Simulation summary

compound & case & functional & remark & reaction energy (each species adsorbed separately) [eV] \\
\hline
the reaction cod* → cyclo[CCH2CH2CHCHCH2CH2CH]* + H* on Rh(100) & cod: 1,5-cyclooctadiene & optB88-vdW//rev-vdW-DF2 & not checked against measurements & -0.24 \\